DFT results

We ran DFT-r2SCAN on MgTi3N4 (space group R-3m) and found that its ΔEf is -1.76 eV per atom.
We ran DFT-HSE06 on CdZn7Se8 (space group F-43m) and found that its ΔEf is -0.85 eV per atom.
We ran r2SCANh on ordered Ge0.75Si0.25O2 (space group P3221) and found that its ΔEf is -2.09 eV per atom.
When L-Mg2NF is calculated with r2SCAN+rVV10, the ΔEf is -2.08 eV per atom.
We ran DFT-r2SCAN on GaSn2Bi (space group R3m) and found that its ΔEf is 0.01 eV per atom.
When CaCu4Al8 (space group I4/mmm) is calculated with DFT-r2SCAN, the ΔEf is -0.29 eV per atom.
When Ta3GaN (space group Cmcm) is calculated with DFT-r2SCAN, the ΔEf is -0.72 eV per atom.
We ran r2SCAN+rVV10 on In2GeSe (space group I-42d) and found that its ΔEf is -0.31 eV per atom.
We ran DFT-r2SCAN on LiMn3O6 (space group C2/c) and found that its ΔEf is -2.08 eV per atom.
We ran r2SCAN+rVV10 on PbSi3 (space group P-4m2) and found that its ΔEf is 0.29 eV per atom.
When Mg2In3CrS8 (space group R-3m) is calculated with DFT-r2SCAN, the ΔEf is -1.08 eV per atom.
We ran r2SCAN+rVV10 on Sc3Te2S2 (space group C2/m) and found that its ΔEf is -1.81 eV per atom.
When In3Se2S2 (space group Cm) is calculated with r2SCAN+rVV10, the ΔEf is -0.65 eV per atom.
We ran r2SCAN+rVV10 on laitakarite (Bi4Se3) (space group R-3m) and found that its ΔEf is -0.31 eV per atom.
When HgIn4Te3 (space group P2/c) is calculated with HSEsol, the ΔEf is -0.26 eV per atom.
When Mg4ZnO5 (space group C2/m) is calculated with DFT-HSE06, the ΔEf is -2.52 eV per atom.
When In3AsP2 (space group Imm2) is calculated with DFT-r2SCAN, the ΔEf is -0.38 eV per atom.
When AgCu2PSe4 (space group I-42m) is calculated with DFT-HSE06, the ΔEf is -0.26 eV per atom.
We ran DFT-r2SCAN on Cd2ZnTe3 (space group Cc) and found that its ΔEf is -0.56 eV per atom.
When RbBa2Bi2O7 (space group I4mm) is calculated with DFT-r2SCAN, the ΔEf is -1.89 eV per atom.
When L21 ScCu2In is calculated with DFT-r2SCAN, the ΔEf is -0.36 eV per atom.
When Ag2GeTe3 (space group Cmc21) is calculated with HSE06+D3, the ΔEf is -0.04 eV per atom.
We ran DFT-r2SCAN on ordered ZnTe0.8S0.2 (space group Imm2) and found that its ΔEf is -0.62 eV per atom.
We ran r2SCAN+rVV10 on Sc3Zr2Sb3 (space group P63/mcm) and found that its ΔEf is -0.94 eV per atom.